crystal & symmetry & system & method & remark & result \\
\hline
Al$_4$NPAs$_2$ & Pm & in the unit cell of Ga$_4$NPAs$_2$ & MACE-MPA-0 (machine-learned potential) & without LO-TO splitting & maximum zone-center phonon frequency (no LO-TO splitting) 562 cm-1 \\
ordered HgSn$_{0.5}$Si$_{0.5}$P$_2$ & I$\bar{4}$ & - & r2SCAN+SOC & - & direction-averaged hole mass m$_h$ (harmonic mean) 0.190 m_e \\
LuZnPO & R-3m & - & MACE-MPA-0+D3(BJ) (machine-learned potential) & - & atomic volume 15.5 Å3/atom \\
Au$_2$AgAl intermetallic & P4/mmm & in the unit cell of Au$_2$AgZn & r2SCAN & - & density of electronic states g(E) within roughly 0.2 eV on either side of the Fermi level 0.238 states/eV per atom; Fermi velocity averaged over the Fermi surface 10.91 10⁵ m/s; ħω_p (directional average) 7.933 eV; Drude ħω_p (ab-plane component) 8.050 eV; Drude ħω_p (c-axis component) 7.692 eV; orientation-averaged ρλ product 10.19 10⁻¹⁶ Ω m² \\